Calculated properties

SevenNet-l3i5 (machine-learned potential) predicts that a sheet of WO2 has a lowest zone-center optical phonon frequency (negative if imaginary) of 255.8 cm⁻¹.